Simulation summary

According to r2SCAN+rVV10 on rev-vdW-DF2 geometries, an ordered monolayer of C6H6O (R-OH → RO* + H*, R = phenyl, H* on a surface anion) on bare tetragonal SrTiO3(001), TiO2-ended (remark: this kind of calculation missed its lab check) has a grafting density giving the lowest per-molecule energy (of 2.2, 3.3 and 4.95) of 2.20 molecules/nm². According to DD-PBE0 on HSE06 geometries, Mn substituting for Al (MnAl) in wurtzite AlN [P6_3mc] (charge -1, spin 5/2, about C3v symmetry, nucleus: N with 4 Al at 1.89 to 1.90 Å, 3.09 Å from the atom with the most spin) has an isotropic ¹⁴N hfcc of 0.91 MHz, a ¹⁴N anisotropic hyperfine constant b (A∥ = a + 2b) of 0.29 MHz, a quadrupolar coupling constant CQ for nitrogen-14 of -0.02 MHz and a site spin magnetisation (Voronoi-cell integration) of 0.015 electrons. According to PBEsol on HSE06 geometries, C substituting for O complexed with Y substituting for Al (CO–YAl) in α-Al2O3 (charge -1, spin 1/2, about C1 symmetry) has an integrated spin density summed over all Al sites of 0.04 electrons, an integrated spin density summed over all C sites of 0.72 electrons, an integrated spin density summed over all O sites of 0.17 electrons and an integrated spin density summed over all Y sites of 0.07 electrons. According to r2SCAN, Sb substituting for Zn (SbZn) in ordered Mg0.5Zn0.5O [Pmc2_1] (an ordered alloy) has a shortest Sb–O bond length, q = +3 of 1.92 Å and a Δr(Sb) from the lattice site, q = +3 of 0.28 Å. At the PBEsol on rescaled r2SCAN geometries level, cleavage through a sheet of interstitial H in the (100) plane of Cu [Fm-3m] (3.92 H per nm² or 1 per 4 primitive cells of the plane, neutral cell, cut between atomic planes 1.79 Å apart) (remark: not checked against measurements) shows a change in rigid work of separation per H atom relative to the pure crystal of -0.47 eV, a critical stress σc for rigid cleavage, estimated at the r²SCAN peak-stress opening of 22.9 GPa and a relative change in peak traction compared with the pure crystal, estimated at the r2SCAN peak opening of -8.0 %. According to r2SCAN with HSE06 band edges, Bi on Nb's site in ferroelectric LiNbO3 [R3c] (with the pure elements as reservoirs) (remark: not checked against measurements) has a formation energy ΔEf with the Fermi level at the center of the bandgap of 7.56 eV and a favoured charge state with the Fermi energy at the middle of the band gap of 0.00 e. According to r2SCAN, an O atom (bonded to 1 In, 2 Ga and 1 Zn; 3.99 Å from the defect) at an O vacancy (charge +2; the missing O was bonded to 1 In and 2 Ga; nearest metals Ga at 1.9 Å, Ga at 2.3 Å, In at 2.5 Å, In at 3.0 Å and Ga at 3.2 Å) in amorphous In-Ga-Zn oxide (In:Ga:Zn = 2:3:1) (remark: not checked against measurements; a learned potential made the glass; without the cell's charged background, about 0.2 eV higher per unit of positive charge; with the core hole its sign may differ) has an initial-state oxygen 1s core-electron binding energy minus its mean value in the film without defects of 1.07 eV and an initial-state contribution to the O 1s binding energy shift, referenced to the same atom with no defect present of 0.44 eV. According to HSE06, Nb substituting for Ge (NbGe) in ordered GeSe0.25S0.75 [P-1] (an ordered alloy, on the 2i site with 3 S neighbours at a mean 2.44 Å) (remark: unreliable, as a larger cell changes the relaxation energy greatly) has a dFC (electron capture, initial charge state +1) of 0.44 eV and an avg. phonon energy (e⁻ capture at q = +1) of 19 meV. According to HSE06, vanadium (V, which isn't a vacancy) on Ta's site in Ta3N5 [Cmcm] (on the 8f site with 6 N neighbours at a mean 2.09 Å) (remark: a further charge may be stable; this method missed its lab check) has a most positive stable charge state of 4 e and a minimum stable charge q_min of -2 e. According to LAK on r2SCAN geometries, an O atom (bonded to 4 In at 2.07 to 2.28 Å) in a-InGaO (In:Ga = 1:1) (defect-free, quenched sample 7) (remark: such values missed their lab check; a learned potential made the glass) has a ¹⁷O quadrupole coupling constant (C_Q) of -2.57 MHz. At the r2SCAN on r2SCAN+rVV10 geometries level, intact adsorbed Mo(NtBu)2(NMe2)2 on α-cristobalite SiO2(101) with 4.9 single silanols per nm² (coverage 0.61 per nm²) shows a ΔE_vac (adsorbate-covered minus adsorbate-free surface) of -1.13 eV. According to RPBE on rescaled r2SCAN geometries, Ar trapped at a vacancy of Ir in IrAl [Pm-3m] (Ar next to 8 Al and 6 Ir) (remark: not checked against measurements; the real crystal is probably full of vacancies, unlike this ideal one; the small cell strains the interstitial, raising its energy) has an Eb of interstitial Ar to the vacancy (no ZPE, Eb > 0 for attraction) of 6.57 eV and a vacancy trap binding energy for the argon interstitial (attraction positive, r2SCAN ZPVE included) of 6.59 eV.